Zn4SnPbGe2As8 (space group C2, No. 5)
functional: DFT (LDA)
remark: doubtful: it includes the strain energy of another functional's geometry
ΔH_mix relative to Zn2SnGeAs4 (I-4) and Zn2PbGeAs4 (I-4): 0.717 meV/atom